DFT results

Q: What does r2SCAN+rVV10 with HSE06 band edges give for hexagonal LaBr$_3$(10$\bar{1}$0) on top of tetragonal BaO$_2$(001)?
A: The VBO (LaBr$_3$ relative to BaO$_2$) is -1.76 eV and the CBO (LaBr$_3$ relative to BaO$_2$) is -1.21 eV.